## tetragonal CsLiCdSe2 [I-4m2]
TM results
harmonic average of the effective mass of holes over crystal directions: 0.591 m0

## triclinic GaPSSe3 [P1]
GLLB-SC results
harmonic average of the effective mass of holes over crystal directions: 0.779 m0

## trigonal GaSiIO6 [P312]
DFT (PBEsol) results
harmonic average of the effective mass of holes over crystal directions: 0.879 m0
G_VRH: 90.07 GPa
isotropic Young's modulus in the Voigt–Reuss–Hill (VRH) scheme: 237.6 GPa
elastic constant C11: 337.2 GPa
elastic constant C12: 193.9 GPa

## orthorhombic Fr4AgBr3 [Cmmm]
r2SCAN+SOC results
remark: doubtful
harmonic average of the effective mass of holes over crystal directions: 1.629 m0